First-principles data

crystal  space group  functional  splitting between the lowest and next conduction bands at the conduction band minimum [eV]  minimum splitting between the top two valence bands near the VBM [eV]  mh* along the lightest direction [m_e]  hole effective mass in the heaviest direction [m_e]  absolute VBM offset between spin channels [eV]  vertical energy spacing from the valence band edge to the next band below [eV]
orthorhombic Sr3SiO  Pnma  r2SCAN+rVV10  0.06  0.00  0.26  0.27  0.00  0.02
trigonal CdAs2O6  P-31m  r2SCAN  3.01  0.00  2.02  2.12  0.00  0.29
orthorhombic SrCdS2  Pnma  r2SCAN  0.34  0.00  0.33  17.18  0.00  0.04
monoclinic ordered MgGe0.5Si0.5N2  Pc  r2SCAN  2.01  0.04  1.08  3.82  0.00  0.10
orthorhombic SnWO4  Pnna  r2SCAN  0.05  0.00  2.41  4.21  0.00  0.18
Y2MoO3(SeO3)3  P-1  r2SCAN+rVV10  0.11  0.04  3.11  8.02  0.00  0.15
orthorhombic K2BeSe2  Ibam  r2SCAN  1.00  0.22  0.89  13.54  0.00  0.39
rhombohedral ordered Ga0.5Al0.5Sb  R3m  r2SCAN  1.12  0.00  0.32  0.34  0.00  0.00
hexagonal BaSn3O4  P-62c  r2SCAN+rVV10  0.10  0.00  1.07  1.18  0.00  0.00
monoclinic Lu2Zr2O7  C2/m  r2SCAN  0.72  0.19  1.92  6.85  0.00  0.56
triclinic KSnO2  P-1  r2SCAN+rVV10  0.28  0.31  1.27  18.61  0.00  0.48
tetragonal Sr3GeO5  I4cm  r2SCAN+rVV10  1.69  0.00  1.37  35.58  0.00  0.00